[DFT (r2SCAN)] an extra Co atom in amorphous HfO2, charge 0, mean over cells' lowest sites (remark: this method missed its lab check; a learned potential made the glass): first-neighbour distance of the Co atom = 1.96 Å
[DFT (r2SCAN)] extra Co atom in borosilicate glass with four B to 15 Si, in the -1 charge state, mean over the most stable site of each cell (remark: this method missed its lab check; the glass is a bond-switching model): first-neighbour distance of the Co atom = 1.98 Å
[DFT-PBEsol] Cu in No. 225, Co_Cu at the 60° 1/2⟨110⟩ dislocation, b = 1/2⟨110⟩, line direction ⟨110⟩, slip plane (111), defect spacing of 7.6 Å along the line: Co nearest-neighbour distance at the dislocation core = 2.45 Å, Löwdin atomic charge of Co at the dislocation core = -0.04 e, Hirshfeld-projected atomic moment of cobalt at the dislocation core = 1.01 μ_B, distance from the dislocation core center to the most stable site = 5.4 Å, ΔV/V (Voronoi) of its most favorable site in the clean core = -2.0 %
[DFT (r2SCAN)] Co atom dissolved interstitially in amorphous GeSe2, in the -1 charge state, mean over the most stable site of each cell (remark: this method missed its lab check; a learned potential made the glass; the guest binds to a flaw of the glass in some cells; charge or spin leaves the guest in some cells): first-neighbour distance of the Co atom = 2.28 Å
[DFT-PBEsol] Al in No. 225, Co_Al at the 60° 1/2⟨110⟩ dislocation, b = 1/2⟨110⟩, line direction ⟨110⟩, slip plane (111), defect spacing of 8.5 Å along the line: Co nearest-neighbour distance in bulk = 2.73 Å, Lowdin charge of Co, bulk = 0.52 e
[DFT-PBEsol] Rh in No. 225, Rh-site Co impurity at the edge dislocation (b = 1/2⟨110⟩), b = 1/2⟨110⟩, line direction ⟨112⟩, slip plane (111), defect spacing of 9.3 Å along the line: Co nearest-neighbour distance at the dislocation core = 2.48 Å, Löwdin atomic charge of Co at the dislocation core = 0.43 e, Hirshfeld-projected atomic moment of cobalt at the dislocation core = 1.41 μ_B, distance from the dislocation core center to the most stable site = 4.1 Å, ΔV/V (Voronoi) of its most favorable site in the clean core = -2.3 %
[DFT (r2SCAN)] Si in No. 227, Co_Si at the extrinsic Frank partial, Burgers vector 1/3⟨111⟩, line along ⟨110⟩, fault plane (111), core structure: 5/7 ring, with every atom fourfold, one defect per 15.4 Å of line: shortest interatomic distance from Co in the bulk crystal (charge state -1) = 2.25 Å, Löwdin partial charge of Co in the bulk for the -1 charge state = 0.56 e, Hirshfeld moment on the Co atom in the bulk crystal (q = -1) = 1.36 μ_B
[DFT (r2SCAN)] Co atom dissolved interstitially in amorphous Al2O3, in the +3 charge state, mean over the most stable site of each cell (remark: this method missed its lab check; a learned potential made the glass; an electronic state is unsure): first-neighbour distance of the Co atom = 1.83 Å